DFT results

DD-RSH-CAM predicts that BaBi₂HfO₆ (R3, No. 146) (lattice parameters set to SrBi₂HfO₆ values) has a calculated electronic band gap of 4.53 eV.

r²SCAN gives Au₆La₂Si (P3̄m1, No. 164) a crystal density of 12.86 g/cm3, a mean nearest-neighbour distance of 2.710 Å, a lattice constant a of 6.336 Å, a c-axis lattice parameter of 5.528 Å and an average distance from the Si site to its 6 nearest neighbors of 2.581 Å.

PET-OMat-S (machine-learned potential) gives HfMn2Ni9 (I4/mmm) (I4/mmm order with 56% unlike pairs) an E_form of -0.23 eV/atom.

PET-OMat-S (machine-learned potential) gives O₆SnY₂Zn (C2/m, No. 12) (under 2.5 GPa) an atomic volume of 12.7 A^3/atom.